Simulation summary

[r2SCAN with HSE06 band edges] wurtzite ZnS in P63mc, No. 186, Fe at the Zn position: ZPL energy for electron capture by the +1 charge state = 2.36 eV, Franck–Condon shift for electron capture at charge +1 = 0.26 eV, avg. phonon energy (e⁻ capture at q = +1) = 33 meV, S (Huang–Rhys, lower bound) for e⁻ capture at q = +1 = 7.7, classical activation energy for non-radiative electron capture by a centre of charge +1 = 4.27 eV, vertical emission energy for radiative electron capture by the +1 state = 2.10 eV
[r2SCAN meta-GGA] Sr(NO3)2 in Pa-3, No. 205: shortest N–O distance = 1.25 Å, shortest Sr–O distance = 2.71 Å